Simulation summary

OH-terminated α-cristobalite SiO2(101), 4.9 single SiOH/nm², reaction O-V(NMe2)3* + H2O → O-V(NMe2)2(OH)* + HNMe2 (co-reactant's ligand exchange; following O-H* + V(NMe2)4 → O-V(NMe2)3* + HNMe2; the grafted V is bonded to one O of the surface), 1.63 nm² surface cell by r2SCAN+rVV10 (remark: the reference surface isn't in its lowest form; the reference surface relaxed to a lower form) -> Bader charge of the reacting V atom at the transition state 1.98 e, Bader charge of the reacting N atom at the transition state -1.19 e